Simulation summary

When Zr3N4 [R-3m, rhombohedral] is calculated with LDA (remark: doubtful: it includes the strain energy of another functional's geometry), the structural energy difference relative to the I-43d form is 54.60 meV atom⁻¹.